1. W₂IrRhNi₈ intermetallic (P-4m2, no. 115): MACE-MPA-0 (machine-learned potential) energy of mixing from WRhNi4 and WIrNi4 in the F-43m structure 0.012 meV/atom